MgZn5S3Te3 (space group Pm, no. 6), Ga atom occupying a Zn lattice site (Ga_Zn) (site 2 of 5), site fraction 1/10 by PBEsol => substitution energy 1.16 eV
SnSi2GeO8 (space group P-1, no. 2) by LDA => calculated band gap 2.43 eV
(10-10)-oriented K2PtF6 surface (space group P-3m1, no. 164), 10.2-Å-thick slab by PBE => ionization potential 5.84 eV
WMo (space group Cmmm), (010) surface, 9.0 Å film by PBE => surface energy 3.06 J/m²